DFT results

r2SCAN ΔSCF on r2SCAN+rVV10 geometries run on pristine bixbyite-type In₂O₃(111), surface In atom (bonded to 5 O, and to N of the adsorbate; 1.2 Å below the adsorbate-free surface's top heavy atom) beside intact adsorbed pyridine, coverage 0.56 per nm² finished: core-level In 3d5/2 binding-energy shift (relative to the substrate's own line) = 0.22 eV, initial-state part of the In 3d5/2 shift (relative to the substrate's own line) = 0.16 eV, final-state (screening) part of the In 3d5/2 shift (relative to the substrate's own line) = 0.06 eV